First-principles data

At the SevenNet-l3i5 (machine-learned potential) level, a neutral hydrogen vacancy (V(H)) (site 2 of 2) in Mg₃CdH₅F₃ in No. 38 (relative to the pure elements, supercell of 24 atoms) shows an E_form of -0.3 eV.
According to MS2, a neutral As vacancy (next to 1 Al and 3 B) in AlBAs2 in R3m (28-atom cell, from the pure elements) (remark: doubtful: it includes the strain energy of another functional's geometry) has an E_form of 4.2 eV.
At the DFT (PBEsol) level, a neutral Si vacancy (site 2 of 4) in GeSi4C in P3m1 (24-atom cell, from the pure elements) shows an E_form of 3.0 eV.
According to DFT (PBE), a neutral Sc-on-Ga antisite in ScGa2Al3N6 in C2/m (36-atom cell, from the pure elements) has an E_form of -3.6 eV.
According to DFT-LDA, a neutral chlorine vacancy (V(Cl)) in K₂PtCl₄ (potassium tetrachloroplatinate(II)) in No. 123 (relative to the pure elements, supercell of 28 atoms) (remark: doubtful: it includes the strain energy of another functional's geometry) has an E_form of 3.4 eV.
According to DFT (PBEsol), a neutral Ru vacancy in MoRu in P-6m2 (under +1.2% of biaxial strain in the (0001) plane, 36-atom cell, Mo-rich) has an E_form of 3.2 eV.
At the MACE-MPA-0 (machine-learned potential) level, a neutral platinum vacancy (V(Pt)) in vacancy-ordered double perovskite rubidium hexabromoplatinate (relative to the pure elements, supercell of 36 atoms) shows an E_form of 4.0 eV.
According to MACE-MPA-0 (machine-learned potential), a neutral Li vacancy (site 2 of 2) in Na3Li3CdBr8 in C2/m (30-atom cell, from the pure elements) has an E_form of 2.9 eV.
At the DFT (PBE) level, a neutral oxygen vacancy (V(O)) (next to 3 Al) in In₂ScAlO₆ in No. 187 (relative to the pure elements, supercell of 40 atoms) (remark: doubtful: it includes the strain energy of another functional's geometry) shows an E_form of 6.2 eV.
According to SevenNet-l3i5 (machine-learned potential), a neutral Cu-on-Ag antisite in Mg2Cu3Ag in R-3m (24-atom cell, from the pure elements) has an E_form of -0.1 eV.
At the r2SCAN meta-GGA level, a neutral selenium-on-lead antisite defect (Se(Pb)) (site 1 of 2) in Pb₃Se₂Te in No. 71 (relative to the pure elements, supercell of 30 atoms) (remark: doubtful) shows an E_form of 1.9 eV.
At the r2SCAN+rVV10 level, a neutral Ir-on-Nb antisite in Ta2NbIr in Fm-3m (32-atom cell, from the pure elements) (remark: doubtful: it includes the strain energy of another functional's geometry) shows an E_form of 0.4 eV.
At the DFT-LDA level, a neutral Hf vacancy (site 1 of 3) in TiHf3C3N in R3m (32-atom cell, from the pure elements) (remark: doubtful: it includes the strain energy of another functional's geometry) shows an E_form of 9.5 eV.
According to DFT-LDA, a neutral lithium-on-carbon antisite defect (Li(C)) in LiC in No. 71 (32-atom cell, C-rich growth conditions) (remark: doubtful: it includes the strain energy of another functional's geometry) has an E_form of 2.8 eV.
At the PBE+D3(BJ) level, a neutral selenium-on-sulfur antisite defect (Se(S)) (site 2 of 2) in ordered AlSe₀.₅S₀.₅ in No. 160 (relative to the pure elements, supercell of 32 atoms) shows an E_form of 0.5 eV.
According to DFT (PBE), the neutral oxygen interstitial (Oᵢ) in ScBAs₂ in No. 8 (relative to the pure elements, supercell of 36 atoms) has an E_form of -2.7 eV.